Computed values

HSE06 + spin-orbit coupling run on triclinic KAlH₄P₄O₁₄ (space group P1̄, #2), p-type conduction finished: peak τ-scaled power factor σS²/τ at 300 K = 15 ×10¹⁰ W/(m K² s), peak τ-scaled power factor σS²/τ at 600 K = 15 ×10¹⁰ W/(m K² s), peak τ-scaled power factor σS²/τ at 900 K = 14 ×10¹⁰ W/(m K² s)
r2SCAN run on tetragonal SrB₂C₂ (space group I4/mcm, #140), at 600 K finished: phonon thermal conductivity (κph) = 19 W/(m K), phonon thermal conductivity of the isotopically pure crystal = 20 W/(m K), lattice thermal conductivity including grain-boundary scattering (100 nm grains) = 15 W/(m K), lattice thermal diffusivity = 6.5 mm²/s, isochoric volumetric heat capacity = 2.86 MJ/(m³ K), heat-capacity-weighted anharmonic linewidth (% of frequency) = 1.6
r2SCAN+U run on monoclinic manganese(II) carbonate (space group P2/c, #13) finished: specific heat cv at 298 K = 0.688 kJ/(kg K)
r2SCAN + spin-orbit coupling run on rock salt cadmium(II) oxide, p-type conduction (remark: The undoped crystal's own electrons and holes change the coefficient by 10 μV/K or more up to 10¹⁹ per cm³ at 300 K, up to 10²⁰ at 600 K and up to 10²¹ at 900 K, and the second set's often at heavier doping and lower temperature too. Those values, of which some even have their sign reversed, hang on the gap, and on giving electrons and holes the same relaxation time. r2SCAN usually makes a gap too narrow. HSE06 gives these bands a gap of 0.88 eV) finished: thermopower at 600 K for a doping level of 1e+18 cm⁻³ = -8 μV K⁻¹, thermopower at 600 K for a doping level of 1e+19 cm⁻³ = 30 μV K⁻¹, thermopower at 600 K for a doping level of 1e+20 cm⁻³ = 284 μV K⁻¹, thermopower at 600 K for a doping level of 1e+21 cm⁻³ = 252 μV K⁻¹